DFT results

TaN(10-11) (P-62m) on top of orthorhombic Ca<sub>3</sub>VN<sub>3</sub>(100), fit 2 by r2SCAN+rVV10 -> minimum atom–atom distance between film and substrate 2.00 angstrom, interface dipole potential step ΔV 2.05 eV
ZnS/ZnSe heterostructure grown on ZnS<sub>0.5</sub>Se<sub>0.5</sub>(001) by HSE06 + spin-orbit coupling -> electron barrier from ZnS into ZnSe -0.194 eV, hole barrier from ZnS into ZnSe -0.661 eV, calculated band gap of ZnS 3.18 eV, calculated band gap of ZnSe 2.33 eV
SnS<sub>2</sub>/PtO<sub>2</sub> bilayer by r2SCAN+rVV10 with HSE06 band edges -> electron barrier from PtO<sub>2</sub> into SnS<sub>2</sub> -0.163 eV
ZrNCl/WSi<sub>2</sub>N<sub>4</sub> bilayer by r2SCAN+rVV10 with HSE06 band edges -> electron barrier from WSi<sub>2</sub>N<sub>4</sub> into ZrNCl -1.62 eV
P63/mmc NbSe2(0001) on I-42d SiO2(110) by r2SCAN+rVV10 -> minimum atom–atom distance between film and substrate 1.82 angstrom, interface dipole potential step ΔV -1.40 eV
cubic Al(100) on top of orthorhombic PbBi<sub>2</sub>S<sub>4</sub>(001) by r2SCAN+rVV10 (remark: this method failed a lab check: work of separation) -> ideal work of separation 0.884 J m-2
cubic K(100) on top of orthorhombic TiSi(110) by r2SCAN+rVV10 -> ideal work of separation 0.874 J m-2, minimum atom–atom distance between film and substrate 3.19 angstrom, contact potential -1.88 eV
MnGe<sub>2</sub> (space group I4/mcm) by r2SCAN -> mass density 7.29 g/cc, energy of cohesion 3.59 eV/atom, density of states at the Fermi level 0.458 per eV per atom
GaAs<sub>1−x</sub>P<sub>x</sub> (x = 0.1875)/Al<sub>x</sub>Ga<sub>1−x</sub>As (x = 0.3125) heterostructure grown on GaAs(110) by HSE06 + spin-orbit coupling -> electron barrier from GaAs<sub>0.8125</sub>P<sub>0.1875</sub> into Al<sub>0.3125</sub>Ga<sub>0.6875</sub>As 0.172 eV, hole barrier from GaAs<sub>0.8125</sub>P<sub>0.1875</sub> into Al<sub>0.3125</sub>Ga<sub>0.6875</sub>As 0.114 eV, calculated band gap of GaAs<sub>0.8125</sub>P<sub>0.1875</sub> 1.43 eV, calculated band gap of Al<sub>0.3125</sub>Ga<sub>0.6875</sub>As 1.72 eV
tetragonal InBi(001) on top of cubic BaSe(100) by r2SCAN+rVV10 (remark: this method failed a lab check: work of separation) -> ideal work of separation 0.332 J m-2
I4/mmm Mn2Au(001) on P-421m BaSe3(001) by r2SCAN+rVV10 -> minimum atom–atom distance between film and substrate 2.44 angstrom, interface dipole potential step ΔV -1.31 eV
Fm-3m Pt(110) on P4mm PbTiO3(100) by r2SCAN+rVV10 with HSE06 band edges (remark: this method failed a lab check: a barrier's change between two metals on one substrate) -> electron barrier height 0.915 eV, hole barrier height 1.94 eV
cubic Ir(100) on top of cubic RuSe<sub>2</sub>(100) by r2SCAN+rVV10 (remark: this method failed a lab check: work of separation) -> ideal work of separation 2.78 J m-2
orthorhombic Bi<sub>2</sub>SiO<sub>5</sub>(100)/tetragonal ZnGeP<sub>2</sub>(100) by r2SCAN+rVV10 with HSE06 band edges -> hole barrier from Bi<sub>2</sub>SiO<sub>5</sub> into ZnGeP<sub>2</sub> -2.86 eV, electron barrier from ZnGeP<sub>2</sub> into Bi<sub>2</sub>SiO<sub>5</sub> -0.989 eV
tetragonal Mo<sub>2</sub>N(100) on top of orthorhombic ZrSi<sub>2</sub>(010) by r2SCAN+rVV10 -> ideal work of separation 3.58 J m-2, minimum atom–atom distance between film and substrate 1.74 angstrom, contact potential -1.44 eV
tetragonal TiAlN<sub>2</sub>(001) [rock salt (100)] on top of cubic NdMg<sub>2</sub>(100) by r2SCAN+rVV10 -> ideal work of separation 1.57 J m-2, minimum atom–atom distance between film and substrate 2.59 angstrom, contact potential -1.51 eV